Crystal & Space group & System & Theory & Remark & Lowest principal value of the elastic dipole (positive if it expands the crystal) (charge -1, Fermi level at the valence band top) [eV] & Middle principal value of the elastic dipole (positive if it expands the crystal) (charge -1, Fermi level at the valence band top) [eV] & Highest principal value of the elastic dipole (positive if it expands the crystal) (charge -1, Fermi level at the valence band top) [eV] \\
\hline
hafnium(IV) silicate & I4$_{1}$/amd, tetragonal & V$_{\mathrm{O}}$–N$_{\mathrm{O}}$, most stable geometry for each charge state & r2SCAN & not checked against measurements & -3.5 & 0.2 & 0.5 \\